{"compound": "Ta2Nb3TiC6", "space_group": "Pm", "system": "-1.2% uniaxial strain along [010]", "method": "r2SCAN", "lattice parameter along the a axis [Å]": 5.465, "b lattice parameter [Å]": 3.114, "unit cell dimension c [Å]": 7.739, "mass per unit volume [g cm⁻³]": 9.591, "mean distance to the closest neighbouring atom [Å]": 2.206, "d_min(Ta–first shell) [Å]": 2.205}